Calculated properties

crystal & space group & functional & G-modulus [GPa] & Young's modulus E [GPa] \\
\hline
Sm16IrZn7Sb32 & I-42m, #121 & r2SCAN+rVV10 & 37 & 93 \\
CsCl-type LuZn & - & r2SCAN & 46 & 114 \\
ilmenite-type MnSnO3 & R-3 & r2SCAN+U & 57 & 152 \\
Ag2HgGeS4 & Pc, #7 & r2SCAN & 15 & 41 \\
Sr2Nb5O9 & P4/mmm & r2SCAN+rVV10 & 112 & 284 \\
GaS2 & C2/m, #12 & r2SCAN+rVV10 & 24 & 60 \\
La2RhSi & R3m, #160 & r2SCAN+rVV10 & 11 & 30 \\
Hg16Cd15AuO16Se16 & P1, #1 & r2SCAN & 13 & 37 \\